First-principles data

We ran r2SCAN+rVV10 on a short-circuited Mo(110)/HfO2(001)/Mo(110) capacitor with a polar Pca2_1 film (8 cation planes thick, bcc Mo strained to fit the film, abrupt single-domain model, polarization counted from cubic fluorite, with 1/2 O added and 1/2 H added for each outermost cation at its top interface, polarized away from the top interface, at the interface that the polarization points toward) (remark: not checked against measurements) and found that its areal density of contacts from the film's O to the electrode's Mo is 8.9 per nm², its shortest length of contacts from the film's O to the electrode's Mo is 2.06 Å, its mean length of contacts from the film's O to the electrode's Mo is 2.14 Å, its areal density of contacts from the film's Hf to the electrode's Mo is 28.0 per nm², its shortest length of contacts from the film's Hf to the electrode's Mo is 2.82 Å and its mean length of contacts from the film's Hf to the electrode's Mo is 3.23 Å.
When a shorted capacitor of polar (Pca21) Hf0.5Zr0.5O2 (001) between Mo(110) electrodes (8 cation planes thick, ordered alloy, bcc Mo strained to fit the film, single domain, polarization counted from cubic fluorite, with Ge in place of all the outermost cations at its top interface, polarized away from the top interface, at the interface that the polarization points away from) is calculated with r2SCAN+rVV10 (remark: not checked against measurements; an interface reacted; the film became distorted at an interface; the film reconstructed here), the areal density of contacts from the film's O to the electrode's Mo is 22.7 per nm², the shortest length of contacts from the film's O to the electrode's Mo is 1.98 Å, the mean length of contacts from the film's O to the electrode's Mo is 2.07 Å, the areal density of contacts from the film's Ge to the electrode's Mo is 16.4 per nm², the shortest length of contacts from the film's Ge to the electrode's Mo is 2.58 Å and the mean length of contacts from the film's Ge to the electrode's Mo is 2.91 Å.